DFT results

Cr on Si's site in 4H-SiC (P63mc) (4H polytype, charge -2, spin 2, on the quasi-cubic site of Si, about C3v symmetry) was studied in r²SCAN on HSE06 geometries, where its net spin on all the C atoms equals 0.27 electrons, its net spin on all the Cr atoms equals 3.24 electrons and its net spin on all the Si atoms equals 0.49 electrons.